Co in Fm-3m, N at a vacancy trap site, FM state, N 5-fold coordinated to Co by RPBE -> nearest N–Co separation 1.84 Å, d(N–V_Co) with the vacancy at the nearest ideal Co site 1.76 Å